{"compound": "ordered CdSe₀.₅Te₀.₅", "space_group": "P3m1", "method": "B3LYP", "calculated band gap [eV]": 1.30}